tetragonal LiNiO₂ (lithium nickel oxide) (space group #141) by r2SCAN+U+rVV10 → energy above competing phases 11 meV/atom
IrTcF8 (space group C2/c) by r²SCAN → energy above competing phases 48 meV/atom
monoclinic TiAg₂BaSe₄ (space group #13) by r²SCAN → energy above competing phases 19 meV/atom
tetragonal AlGa₂MnLa (space group #119) by r²SCAN → energy above competing phases 39 meV/atom, states at Fermi level 0.39 per eV per atom
monoclinic V₂ThO₆ (space group #12) by r²SCAN → energy above competing phases 39 meV/atom
monoclinic Mn₂SiO₄ (manganese orthosilicate) (space group #7) by r²SCAN → energy above competing phases 36 meV/atom
orthorhombic TaI₂Cl₂ (space group #71) by r2SCAN+rVV10 → energy above competing phases -21 meV/atom
Cs2V2HBr5 (space group Amm2) by r2SCAN+U → energy above competing phases 24 meV/atom